- Y3ThZn4 (space group No. 229): r2SCAN meta-GGA mean atomic volume 23 A^3/atom